Calculated properties

Neutral interstitial carbon in NiAl2 intermetallic in I4/mmm (27-atom cell, Ni-rich) was studied in PBE (remark: doubtful: it includes the strain energy of another functional's geometry), where its energy of formation equals 3.60 eV.

Within LDA, a neutral Sn vacancy (next to 3 Si and 1 Sn) in Sn3Si5 in Amm2 (32-atom cell, Si-rich) (remark: doubtful: it includes the strain energy of another functional's geometry) is found to have an energy of formation of 2.27 eV.

Within r²SCAN, the neutral molybdenum vacancy (site 1 of 4) in ordered MoSe0.25Te1.75 in Pm (24-atom cell, from the pure elements) (remark: doubtful: it includes the strain energy of another functional's geometry) is found to have an energy of formation of 3.17 eV.

The neutral cadmium vacancy (site 5 of 5) in Cd5ZnSSe5 in Pm (24-atom cell, from the pure elements) was studied in PBE+D3(BJ) (remark: doubtful: it includes the strain energy of another functional's geometry), where its energy of formation equals 3.44 eV.

Within PBE, a neutral magnesium-on-tin antisite defect in chalcopyrite MgSnP2 (32-atom cell, from the pure elements) is found to have an energy of formation of 1.22 eV.

Within PET-MAD-S 1.6 (machine-learned potential), a neutral Ta vacancy in Ta4N5 in I4/m (36-atom cell, Ta-rich) is found to have an energy of formation of 1.95 eV.

A neutral S vacancy in rock-salt MgS in Fm-3m (32-atom cell, S-rich) was studied in MACE-MPA-0 (machine-learned potential), where its energy of formation equals 4.29 eV.

A neutral vacancy (site 1 of 2) in hexagonal graphite (C) (36-atom cell, from the pure elements) was studied in LDA (remark: doubtful: it includes the strain energy of another functional's geometry), where its energy of formation equals 8.15 eV.